Simulation summary

compound & space group & case & theory & remark & result \\
\hline
AlClI3 on Al/Ir-terminated IrAl(110) & - & - & rev-vdW-DF2 & a bond is so stretched that an adsorbate may be little more than its pieces; some starts fell apart, so it may be short-lived & net Bader charge on the adsorbate 0.20 e; work function change on adsorption (one adsorbate per 1.02 nm²) -0.08 eV; highest harmonic wavenumber of the adsorbate 472 cm-1 \\
HfZrO4 & P-1 & Pb on Zr's site, an ordered alloy & r2SCAN & this charge state isn't settled & distance from the Pb atom to its nearest neighbour, O (charge +2) 2.10 Å; displacement of the Pb atom from the lattice site (charge +2) 0.21 Å; distance from the Pb atom to its nearest neighbour, O (charge +1) 2.12 Å; displacement of the Pb atom from the lattice site (charge +1) 0.11 Å \\
C14 ReBe2 & - & - & r²SCAN + Boltzmann transport & this method missed its lab check & phonon-limited resistivity at 295 K (along a) 17.1 μΩ cm; phonon-limited resistivity at 295 K (along c) 11.8 μΩ cm; phonon-limited resistivity at 295 K (averaged over directions) 14.9 μΩ cm \\
Al & Fm-3m, No. 225 & Se on Al's site at the intrinsic stacking fault on (111), with respect to the same site in the bulk & RPBE on rescaled r²SCAN geometries (VASP) & not checked against measurements; a lower structure may be missing & site energy (1.2 Å from the fault's middle, in hexagonal stacking) -0.133 eV; site energy (3.5 Å from the fault's middle, in cubic stacking) -0.027 eV \\
amorphous In-Ga-O with In:Ga = 3:1 & - & O atom (bonded to 2 In and 1 Ga; 3.47 Å from the defect) at an O vacancy holding one H (charge +1; as H on metal; the missing O was bonded to 1 In and 2 Ga; nearest metals Ga at 1.8 Å, Ga at 2.2 Å, In at 2.3 Å, In at 3.2 Å and Ga at 3.2 Å) & r2SCAN & such values missed their lab check; a learned potential made the glass & quadrupole coupling C_Q of ¹⁷O 5.00 MHz; field-gradient asymmetry η 0.43 \\
substitutional Al on the Zn site at the 180° domain wall lying in the (10-10) plane of wurtzite ZnO & - & zigzag inversion domain boundary (IDB*), charge state q = +1, one defect per 101 Å² of wall, planar wall motion & PBEsol on r²SCAN+rVV10 geometries & not checked against measurements; uncorrected for its images' field, which can attract the wall & barrier for the wall to step through the defect (easier direction) 1.334 eV; barrier for the wall to step through the defect (harder direction) 1.477 eV; highest overall climb for the wall to pass the defect (easier direction) 1.575 eV; highest overall climb for the wall to pass the defect (harder direction) 1.575 eV \\
iPr-amd adsorbed on Ni/Si-terminated NiSi(111) & - & iPr-amd: N,N'-diisopropylacetamidinate & rev-vdW-DF2 & - & shortest bond from adsorbate C to surface Si 2.01 Å; shortest bond from adsorbate N to surface Si 1.75 Å; C-C bond length within the adsorbate 1.53 Å; longest C-N bond length within the adsorbate 1.49 Å \\
a-In–Ga–Zn–O with cation ratio In:Ga:Zn = 2:1:1 & - & In atom (neighbours O at 2.11, 2.16, 2.21, 2.24, 2.27 and 2.30 Å; nearest metal Zn at 3.17 Å; 4.74 Å from the defect) at an O vacancy holding one H (charge 0; as H on metal; the missing O was bonded to 3 In and 1 Zn; nearest metals In at 1.8 Å, Zn at 2.1 Å, In at 2.2 Å, In at 2.4 Å and Ga at 3.3 Å) & HSE06 on r²SCAN geometries & a learned potential made the glass; it may ionize in a larger cell; this form is never the stable one in HSE06 & net s spin on the atom (in its PAW sphere) 0.001 electrons; net p spin on the atom (in its PAW sphere) -0.001 electrons; net d spin on the atom (in its PAW sphere) 0.000 electrons \\
vacuum-separated HfO2 (-111) slab containing 6 cation layers and constructed from the monoclinic structure (space group P21/c) & - & bare, doped with 1 La for Hf and 1 F for O per 44 Å² cell, dopants in the outermost cation layer & LDA on r²SCAN+rVV10 geometries & the same calculation in r2SCAN+rVV10 missed its lab check & segregation energy from the film's middle (negative if favorable) -2.567 eV per La \\
a rearranged form of bare β-Ga2O3(010), after replacing 0.7 O per nm² by 2 F each & - & 1.37 nm² cell & HSE06//r²SCAN+rVV10 & a rebuilt layer, which a real surface needn't reach & shift of the vacuum level from the unmodified surface (against the potential deep in the slab) -0.43 eV \\
beta-Si3N4 & - & O_i–Si_N pair, q = -3, 3-fold coordinated N site, host N–Si bond lengths 1.73–1.74 Å & r2SCAN & - & Bader charge of N (one atom 3.0 Å from the defect's centre) -2.29 e; Bader charge of Si (one atom 3.0 Å from the defect's centre) 3.10 e; Bader charge of N (one atom 3.1 Å from the defect's centre) -2.30 e; Bader charge of Si (one atom 3.2 Å from the defect's centre) 2.93 e; Bader charge of N (one atom 3.2 Å from the defect's centre) -2.31 e; Bader charge of N (one atom 3.4 Å from the defect's centre) -2.31 e \\
non-crystalline InGaZnO4 formed by cooling at 3 kelvin per picosecond & - & O atom (neighbours Zn at 2.04 Å (which has 4 O), In at 2.15 Å (5 O), In at 2.18 Å (5 O), In at 2.18 Å (3 O); 2.98 Å from the defect) at an O vacancy holding one H (charge 0; as H on metal; the missing O was bonded to 3 In; nearest metals In at 2.1 Å, In at 2.1 Å, In at 2.2 Å, Zn at 2.9 Å and Ga at 3.5 Å) & LAK on r²SCAN geometries & not checked against measurements; a learned potential made the glass; it may ionize in a larger cell; this form is never the stable one in HSE06 & isotropic ¹⁷O hyperfine coupling -73.4 MHz; principal ¹⁷O hyperfine value (smallest in size) -65.5 MHz; principal ¹⁷O hyperfine value (middle in size) -65.8 MHz; principal ¹⁷O hyperfine value (largest in size) -88.9 MHz \\
gas-phase unimolecular decomposition of the C5F10O cation to the (CF3)2CFCO cation and neutral CF3 & - & parent molecule: perfluoro(3-methyl-2-butanone) & ωB97M-V//ωB97X-D3(BJ) & not checked against measurements & dissociation energy at 0 K 0.77 eV \\
clean W(110) surface & - & reaction Mo(CO)6 → Mo(CO)5* + CO* at a full inhibitor layer of benzenethiol (bound by PhSH → C6H5* + S* + ½ H2; 2.0 per nm²), in-plane cell area 1.48 nm² & optB88-vdW//r²SCAN+rVV10 & not checked against measurements & transition-state energy (relative to the separated reactants) 0.51 eV; activation barrier (from the adsorbed state) 1.15 eV; shift of the transition-state energy by the inhibitor (inhibited less uninhibited surface, each at its best site) 5.01 eV; reaction energy (from the separated reactants to the adsorbed products) -1.41 eV \\
H-covered InP(001)-2×2 & - & neutral Si atom on In's site, one H on each dimer, 1.39 nm² cell & r²SCAN+rVV10 & - & mean length of the Si atom's bonds to the host (in the second atomic layer) 2.31 Å; mean length of the Si atom's bonds to the host (in the fourth atomic layer) 2.28 Å; mean length of the Si atom's bonds to the host (in the sixth atomic layer) 2.30 Å; mean length of the Si atom's bonds to the host (in the eighth atomic layer) 2.29 Å; mean length of the Si atom's bonds to the host (in the tenth atomic layer) 2.31 Å \\
free-standing HfO2 slab (parent phase: polar orthorhombic Pca21, orientation: (111), cation layers: 5) & - & polar c axis, 45 Å² surface cell with 1 H2O adsorbed per face and 1 H⁺ moved from the P+ face to the P− face & r²SCAN+rVV10 & not checked against measurements & surface stress along the cell's 7.11 Å edge (positive if tensile) 4.60 N/m; surface stress perpendicular to the cell's 7.11 Å edge (positive if tensile) 2.65 N/m; magnitude of the shear surface stress along the cell's 7.11 Å edge 0.06 N/m \\
first transition state in the aqueous cleavage of the Si-C bond of Si(OH)3-CH=CH2 (a cluster model of a low-k film, as made or after a plasma) by OH⁻ & - & 3 further explicit waters, etchant at 1 mol/L, associative path; at this point: Si-O forms & B3LYP-D4/C-PCM & - & Si-C distance (bond to the leaving group) 1.860 Å; magnitude of the imaginary frequency 191 cm-1; Si-O distance (forming bond) 2.318 Å; angle between the forming bond and the bond to the leaving group 82 degrees \\
Cd-doped GaAs (F-43m, 3.4×10²⁰ cm⁻³, 1.56% of Ga sites substituted) & - & without spin-orbit coupling, periodic arrangement of neutral dopant atoms, undoped bulk r2SCAN cell dimensions & TASK on r²SCAN geometries & not checked against measurements & energy of the conduction valley at L relative to the band edge (undoped host) 0.338 eV; change on doping in the energy of the conduction valley at L relative to the band edge 0.001 eV \\
bare (001) surface of C54-TiSi2 & - & surface Si atom (bonded to Si and 4 Ti, and to Al of the adsorbate; 0.2 Å below the adsorbate-free surface's top heavy atom) beside reacted AlCl3 (inserted into a surface bond), surface concentration Γ = 0.64 nm⁻² & r²SCAN+rVV10 & the thin slab distorts; the surface is metastable, as it has a lower form; other products may be lower & bond length Si-Si 2.36 Å; shortest bond length Si-Ti 2.57 Å; longest bond length Si-Ti 2.86 Å; bond length Si-Al (to the adsorbate) 2.65 Å \\
rutile-phase TiO2 containing 2 La in place of Ti and 1 vacant O site per 16 formula units & - & most stable of the configurations tested, unstressed, P1 space group & DD-PBE0 on r²SCAN+rVV10 geometries & not checked against measurements; the rutile cell is partly reconstructed; the rutile cell can't hold a distortion that may lower it & calculated band gap 3.64 eV \\
Si(110) surface with each topmost Si atom bonded to one H atom & - & etch step (*Si)(*SiH)2SiBr + HF(g) → (*Si)(*SiH)SiBrF + *SiH2 (HF breaking the Si-Si chain bond), A_cell = 1.25 nm² & r²SCAN+rVV10 & its k-points omit Γ, so the gap may be too wide & highest occupied level of the slab (before the step, relative to vacuum) -5.47 eV; lowest unoccupied level of the slab (before the step, relative to vacuum) -3.39 eV \\
ion-pair production in the gas phase (e + MoF(NH2) → MoF⁺ + NH2⁻ + e) & - & - & CCSD(T)//ωB97X-D3(BJ) & not checked against measurements & thermochemical threshold energy at 0 K 10.85 eV \\
gas-phase dissociative electron attachment e⁻ + SbHMe2 → SbHMe + CH3⁻ & - & - & ωB97M-V//ωB97X-D3(BJ) & not checked against measurements & thermochemical threshold energy at 0 K 2.40 eV \\
zinc-blende InP & F-43m, No. 216 & H_P, Δμ_i = 0 for all elements, relative to the elemental phases & r²SCAN+rVV10 with HSE06 band edges & not checked against measurements & formation energy with Fermi level in mid gap 2.73 eV; most stable charge with Fermi level in mid gap 0.00 e \\